[r2SCAN+rVV10] rhombohedral bismuth telluride, Ru interstitial (remark: the spin is unsure; a lower state may be missing): local magnetic moment on the Ru atom in charge state +1, within its PAW sphere = 0.53 Bohr magnetons, local magnetic moment on the Ru atom in charge state 0, within its PAW sphere = 1.02 Bohr magnetons